{"compound": "HfZrB", "space_group": "P2/m", "system": "1/1 superlattice", "method": "PBEsol", "density of states within about 0.4 eV of the Fermi level [states/eV per atom]": 0.617}
{"compound": "SmOBr", "space_group": "P4/nmm", "method": "LDA (VWN)", "remark": "doubtful: the average over energy may be far from the value at the Fermi level itself, and can even change the other way", "density of states within about 0.4 eV of the Fermi level [states/eV per atom]": 2.594}
{"compound": "SrMgNiPdSi2", "space_group": "P2/m", "system": "1 + 1 superlattice", "method": "r2SCAN", "density of states within about 0.4 eV of the Fermi level [states/eV per atom]": 0.413}
{"compound": "PdCuTe2Se2", "space_group": "P2/m", "system": "3/3 superlattice", "method": "PBEsol", "density of states within about 0.4 eV of the Fermi level [states/eV per atom]": 0.531}
{"compound": "VZnAlGa", "space_group": "Pmm2", "system": "4/4 superlattice", "method": "PBEsol", "density of states within about 0.4 eV of the Fermi level [states/eV per atom]": 0.572}
{"compound": "Mn2FeIr2CoAlGa", "space_group": "Pmm2", "system": "1 + 1 superlattice", "method": "r2SCAN+rVV10", "remark": "doubtful: the cells may differ in a second way, such as a distortion that only some of them made, so their differences needn't come from the stated change", "density of states within about 0.4 eV of the Fermi level [states/eV per atom]": 0.494, "spin polarisation near the Fermi level [%]": 7.19}
{"compound": "BaAuP", "space_group": "I-4m2", "method": "PBEsol", "density of states within about 0.4 eV of the Fermi level [states/eV per atom]": 0.274}
{"compound": "hcp Cu", "method": "r2SCAN", "density of states within about 0.4 eV of the Fermi level [states/eV per atom]": 0.294}